Compound	System	Method	Remark	⁷¹Ga C_Q [MHz]
amorphous InGaZnO<sub>4</sub> with a low mass density of 5.53 g cm⁻³	Ga atom (bonded to 5 O at 1.83 to 2.11 Å), pristine, quenched model 2	HSE06 on r2SCAN geometries	such values missed their lab check; a learned potential made the glass	22.1